- SrS2 (100) [I4/mcm]/K2S3 (110) [Cmc21] heterojunction: r2SCAN+rVV10 with HSE06 band edges Ev(SrS2) - Ev(K2S3) 0.539 eV, Ec(SrS2) - Ec(K2S3) 0.547 eV
- AgAlTe2 (101) [I-42d]/AgCd2GaS4 (100) [Pmn21] heterojunction: r2SCAN+rVV10 with HSE06 band edges Ev(AgAlTe2) - Ev(AgCd2GaS4) 0.607 eV, Ec(AgAlTe2) - Ec(AgCd2GaS4) 0.343 eV
- R-3m RbNdS2(0001) on C2/m In2Ge2O7(010): r2SCAN+rVV10 ideal work of separation (W_sep) 0.719 J/m², shortest distance across the interface 2.54 Å, interfacial dipole shift -3.12 eV
- Fm-3m CaTe(100) on P-3m1 CaMg2Bi2(10-11): r2SCAN+rVV10 ideal work of separation (W_sep) 0.582 J/m², shortest distance across the interface 2.80 Å, interfacial dipole shift -0.232 eV
- BeO (10-10) [P63mc] on a FeAs2 (010) [Pnnm] substrate: r2SCAN+rVV10 ideal work of separation (W_sep) 0.351 J/m², shortest distance across the interface 2.51 Å, interfacial dipole shift -0.0871 eV
- Hf3Al on amorphous ZrO2: r2SCAN (remark: a learned potential made the glass; this method failed a lab check: effective work function on HfO₂) gate electrode EWF 3.71 eV
- cubic perovskite PaBaO3: r2SCAN bulk modulus B0 125 GPa
- interface of PbHfO3 with PbSnO3, strained to PbSnO3 (001): a dielectric-dependent hybrid+SOC Ev(PbHfO3) - Ev(PbSnO3) 0.274 eV, calculated band gap Eg of PbHfO3 3.54 eV, calculated band gap Eg of PbSnO3 3.00 eV
- Sb2S2O bilayer: r2SCAN+rVV10 work of adhesion (Wad) 0.359 J/m², shear stiffness 20.4 GPa/nm, vertical separation Δz from the lower layer's top atom to the upper layer's bottom atom 2.03 Å
- LaFeO3 (001) [Pnma] on a Si (110) [Fd-3m] substrate, fit 2: r2SCAN+rVV10 ideal work of separation (W_sep) 1.92 J/m², shortest distance across the interface 1.71 Å, interfacial dipole shift -1.39 eV
- CuAlS2 (101) [I-42d]/AlInN2 (100) [Pmc21] [wurtzite (11-20)] heterojunction: r2SCAN+rVV10 with HSE06 band edges Ev(CuAlS2) - Ev(AlInN2) -0.0205 eV, Ec(CuAlS2) - Ec(AlInN2) 0.600 eV
- Si3N4 (10-10) [P31c]/RbLaO2 (10-14) [R-3m] heterojunction: r2SCAN+rVV10 with HSE06 band edges Ev(Si3N4) - Ev(RbLaO2) 0.578 eV, Ec(Si3N4) - Ec(RbLaO2) 1.98 eV
- interface of In0.4375Ga0.5625As0.75P0.25 with In0.4375Al0.5Ga0.0625As, strained to In0.375Al0.625As (001): HSE06+SOC Ec(In0.4375Al0.5Ga0.0625As) - Ec(In0.4375Ga0.5625As0.75P0.25) 0.343 eV, Ev(In0.4375Ga0.5625As0.75P0.25) - Ev(In0.4375Al0.5Ga0.0625As) 0.192 eV, calculated band gap Eg of In0.4375Ga0.5625As0.75P0.25 0.935 eV, calculated band gap Eg of In0.4375Al0.5Ga0.0625As 1.47 eV
- Ni3Sn4 (001) [C2/m] on an AlSb (100) [F-43m] substrate: r2SCAN+rVV10 shortest distance across the interface 2.31 Å, interfacial dipole shift -0.233 eV
- ZnCaOS [P63mc, #186]: the Wannier-Mott model (on r2SCAN's masses and permittivity) (remark: by the Wannier-Mott model) calculated excitonic binding energy entering the optical bandgap 0.13 eV
- CuAu (101) in contact with HfSiO4 (101): r2SCAN+rVV10 with HSE06 band edges n-type barrier height 4.13 eV